DFT results

PBEsol gives Ti3Ni3PtBi4 (Cm, No. 8) a volume of 20 Å³ per atom.

PET-OMat-S+D3(BJ) (machine-learned potential) gives AgNaIn2Te4 (I-42m, No. 121) a volume of 35 Å³ per atom.